r²SCAN run on PdAu5Sn8 [I-4] finished: Bader partial charge averaged over Pd sites = -0.64 e, Bader partial charge averaged over Au sites = -0.80 e, Bader partial charge averaged over Sn sites = 0.58 e
r2SCAN+rVV10 run on Cs2ScGaSe4 [Fddd] finished: Bader partial charge averaged over Cs sites = 0.82 e, Bader partial charge averaged over Sc sites = 1.70 e, Bader partial charge averaged over Ga sites = 0.99 e, Bader partial charge averaged over Se sites = -1.08 e
r²SCAN run on CaMgNiGe2 [I-4m2] finished: Bader partial charge averaged over Ca sites = 1.39 e, Bader partial charge averaged over Mg sites = 1.57 e, Bader partial charge averaged over Ni sites = -0.46 e, Bader partial charge averaged over Ge sites = -1.25 e
r²SCAN run on Zr3Pd3Zn2 [P63/mcm] finished: Bader partial charge averaged over Zr sites = 1.40 e, Bader partial charge averaged over Pd sites = -1.49 e, Bader partial charge averaged over Zn sites = 0.13 e
r²SCAN run on NiSnSe4 [Imma] finished: Bader partial charge averaged over Ni sites = 0.56 e, Bader partial charge averaged over Sn sites = 1.35 e, Bader partial charge averaged over Se sites = -0.48 e
r²SCAN run on Sr3Al2Ge2 [Immm] finished: Bader partial charge averaged over Sr sites = 1.33 e, Bader partial charge averaged over Al sites = 0.31 e, Bader partial charge averaged over Ge sites = -2.30 e
r²SCAN run on ZrNi4Zn [F-43m] finished: Bader partial charge averaged over Zr sites = 1.64 e, Bader partial charge averaged over Ni sites = -0.45 e, Bader partial charge averaged over Zn sites = 0.14 e
r²SCAN run on Ba2MgAl2 [C2/m] finished: Bader partial charge averaged over Ba sites = 1.06 e, Bader partial charge averaged over Mg sites = 1.05 e, Bader partial charge averaged over Al sites = -1.59 e
r²SCAN run on La2Ag3Zn4Ga [P-4m2] finished: Bader partial charge averaged over La sites = 1.56 e, Bader partial charge averaged over Ag sites = -0.74 e, Bader partial charge averaged over Zn sites = -0.13 e, Bader partial charge averaged over Ga sites = -0.37 e
r²SCAN run on TiRhSn [P-62m] finished: Bader partial charge averaged over Ti sites = 1.36 e, Bader partial charge averaged over Rh sites = -1.30 e, Bader partial charge averaged over Sn sites = -0.06 e
r²SCAN run on Ti5Sn2Sb [Pbam] finished: Bader partial charge averaged over Ti sites = 0.85 e, Bader partial charge averaged over Sn sites = -1.40 e, Bader partial charge averaged over Sb sites = -1.47 e
r²SCAN run on K2BrClF8 [Immm] finished: Bader partial charge averaged over K sites = 0.93 e, Bader partial charge averaged over Br sites = 1.52 e, Bader partial charge averaged over Cl sites = 1.23 e, Bader partial charge averaged over F sites = -0.58 e
r2SCAN+rVV10 run on TlTaPS5 [C2/m] finished: Bader partial charge averaged over Tl sites = 0.69 e, Bader partial charge averaged over Ta sites = 1.88 e, Bader partial charge averaged over P sites = 1.64 e, Bader partial charge averaged over S sites = -0.84 e
r2SCAN+rVV10 run on KSrPS4 [Pnma] finished: Bader partial charge averaged over K sites = 0.86 e, Bader partial charge averaged over Sr sites = 1.56 e, Bader partial charge averaged over P sites = 1.62 e, Bader partial charge averaged over S sites = -1.01 e
r²SCAN run on Cs3IO5 [Cmcm] finished: Bader partial charge averaged over Cs sites = 0.88 e, Bader partial charge averaged over I sites = 3.40 e, Bader partial charge averaged over O sites = -1.21 e
r²SCAN run on Y2Fe3B6 [Cmmm] finished: Bader partial charge averaged over Y sites = 1.78 e, Bader partial charge averaged over Fe sites = 0.15 e, Bader partial charge averaged over B sites = -0.67 e